Simulation summary

According to r²SCAN, PdNi6Co in P4/mmm has a mean Bader atomic volume of cobalt of 10.3 Å3, a mean Bader atomic volume of nickel of 10.7 Å3 and a mean Bader atomic volume of palladium of 14.6 Å3.
At the r²SCAN level, Ti3Mo in Fm-3m shows a magnetic moment per atom of 0.67 μB per atom.
At the r²SCAN level, HfNa8P4 in Fd-3m shows a bulk/shear modulus ratio of 1.92, a speed of sound (longitudinal) of 4.38 km/s, a v_t of 2.43 km/s, an average acoustic velocity of 2.71 km/s, a T_Debye of 279 K and a minimum lattice thermal conductivity of 0.62 W/(m·K).
At the r²SCAN level, PdBaTeO6 in P312 shows an electron band mass of 2.10 m₀.
According to r2SCAN+rVV10, EuSr2SbBr3 in P4/mmm has an energy above the convex hull of 42 meV per atom, a cohesive energy of 3.92 eV atom⁻¹, a crystal density of 4.46 g/cm³ and a formation enthalpy with spin-orbit coupling of -1.983 eV atom⁻¹.
At the r²SCAN level, Ga6Mg in P4/mmm shows an abs. cross section per particle volume (small sphere in water, 400–700 nm) of 4.1 μm²/μm³ and an abs. cross section per particle volume (small sphere in water, 700–1350 nm) of 1.7 μm²/μm³.
At the r2SCAN+rVV10 level, Ac2YCs3Se6 in C2/m shows an average QTAIM charge of Cs of 0.78 e, an average QTAIM charge of Y of 1.99 e, an average QTAIM charge of Ac of 2.00 e and an average QTAIM charge of Se of -1.39 e.
According to r2SCAN+U+rVV10, Mn5NiO12 in C2/m has an a-axis hole effective mass of 3.2 m₀, a m*_h,b of 3.2 m₀ and a hole effective mass perpendicular to the ab plane of 8.5 m₀.